Calculated properties

clean Cu(111) vs. amorphous SiO2 with 4.1 OH/nm², initial uptake of HfCl4 after the inhibitor methanesulfonic acid (100 Pa; a full layer wherever it stays), under 10 Pa of precursor by transition-state theory on rev-vdW-DF2//r2SCAN+rVV10 (no better than guessing on published processes) (remark: this method missed its lab check on sticking probabilities; first steps on ideal surfaces, not a film's selectivity; one patch of a glass that a learned potential made; the limits are for a further step that takes 1 s or no time; the slab has a lower form; this approach missed its lab check on selectivity; uptake on Cu(111) is rough; uptake on SiO2 may be too low) => lower limit of log_10[R_uptake(Cu(111))/R_uptake(SiO2)] at 150 °C 9.9, upper bound on log10 of the uptake-rate ratio, Cu(111) to SiO2, at 150 °C 12.9